DFT results

Ba3BiN (space group R-3m)
functional: r²SCAN+rVV10
total magnetic moment per atom: 0.0 μ_B/atom

BaSiC (space group P2)
functional: r²SCAN
total magnetic moment per atom: 0.0 μ_B/atom